Simulation summary

Cu4RbTeS2 (space group P4/mmm, #123); r2SCAN meta-GGA; r2SCAN resistivity of a square wire of width 8 nm at 300 K: 44.0 micro-ohm cm
InLaLi2 (space group Fm-3m, #225); r2SCAN meta-GGA; r2SCAN resistivity of a square wire of width 8 nm at 300 K: 132.4 micro-ohm cm